Calculations on an O atom (bonded to C) of intact adsorbed CO on NH-terminated TiN(111) (1 ML of NH on the sites of the next N layer) (adsorbed at a surface density of 1.08 × 10¹⁴ per cm²) with PBEsol ΔSCF on r2SCAN+rVV10 geometries (remark: not checked against measurements; an idealized termination; a bond of the surface opens; the hole is probably overscreened in this small cell) yield a BE(O 1s) + Φ(adsorbate-free surface) − BE(O 1s, O bonded to C in CO gas) of -6.55 eV.